{"compound": "Hg4STe3", "space_group": "P-4m2", "method": "SOGGA", "Voigt–Reuss–Hill shear modulus [GPa]": 13.40, "Hill-averaged Young's modulus [GPa]": 36.74, "second-order elastic constant C11 [GPa]": 72.12, "second-order elastic constant C12 [GPa]": 29.34, "second-order elastic constant C13 [GPa]": 41.65}
{"compound": "ZrGe5N8", "space_group": "I-4", "method": "PET-MAD-S 1.6 (machine-learned potential)", "remark": "doubtful: the cell is unstable against strain in DFT", "Voigt–Reuss–Hill shear modulus [GPa]": 48.75, "Hill-averaged Young's modulus [GPa]": 134.1, "ν_VRH": 0.376}
{"compound": "Bi₃In₃S₈", "space_group": "No. 166", "method": "PET-OMAD-S (machine-learned potential)", "remark": "doubtful: it relaxed to a cell whose proportions differ from the given one's by over 8%", "Voigt–Reuss–Hill shear modulus [GPa]": 16.16, "Hill-averaged Young's modulus [GPa]": 42.90, "second-order elastic constant C11 [GPa]": 86.70, "second-order elastic constant C12 [GPa]": 55.57, "second-order elastic constant C13 [GPa]": 30.19, "second-order elastic constant C33 [GPa]": 34.44}
{"compound": "KHTe", "space_group": "No. 1", "method": "PBEsol", "remark": "doubtful: the k-mesh, or the interpolation on it, may be too coarse", "Voigt–Reuss–Hill shear modulus [GPa]": 4.65, "Hill-averaged Young's modulus [GPa]": 12.65}
{"compound": "V4AlC2P", "space_group": "P-6m2", "method": "SevenNet-l3i5 (machine-learned potential)", "Voigt–Reuss–Hill shear modulus [GPa]": 64.40, "Hill-averaged Young's modulus [GPa]": 171.8, "second-order elastic constant C11 [GPa]": 242.1, "second-order elastic constant C12 [GPa]": 122.0, "second-order elastic constant C13 [GPa]": 144.9, "second-order elastic constant C33 [GPa]": 249.7}
{"compound": "YCaAsS", "space_group": "No. 160", "method": "PET-MAD-S 1.6 (machine-learned potential)", "Voigt–Reuss–Hill shear modulus [GPa]": 41.54, "Hill-averaged Young's modulus [GPa]": 101.3, "ν_VRH": 0.219, "vL (polycrystal) [km s⁻¹]": 5.362, "S-wave velocity of the polycrystalline material [km s⁻¹]": 3.217, "Debye temperature ΘD from the average sound velocity [K]": 365.3}
{"compound": "SrPbZr3O8", "space_group": "Cm", "method": "PBEsol", "Voigt–Reuss–Hill shear modulus [GPa]": 42.12, "Hill-averaged Young's modulus [GPa]": 111.5, "maximum phonon frequency at Γ (simulation cell) [cm^-1]": 631.6, "ΔH_mix relative to Sr₂Zr₃O₈ (C2/m) and Pb₂Zr₃O₈ (C2/m) [meV atom⁻¹]": -0.893, "ν_VRH": 0.324, "vL (polycrystal) [km s⁻¹]": 5.279}
{"compound": "SnAg₂S₂Te", "space_group": "No. 36", "method": "PET-OMAD-S+D3(BJ) (machine-learned potential)", "Voigt–Reuss–Hill shear modulus [GPa]": 10.64, "Hill-averaged Young's modulus [GPa]": 30.02, "ν_VRH": 0.410, "vL (polycrystal) [km s⁻¹]": 3.479, "S-wave velocity of the polycrystalline material [km s⁻¹]": 1.359, "Debye temperature ΘD from the average sound velocity [K]": 156.3}